Simulation summary

According to PET-OMat-S (machine-learned potential), BaPbSr$_{2}$Hf$_{2}$S$_{8}$ (space group #38) has a cell volume per atom of 26.6 A^3/atom.

At the DFT-HSE06 level, In$_{3}$P$_{2}$Sb (space group #36) shows a cell volume per atom of 28.5 A^3/atom.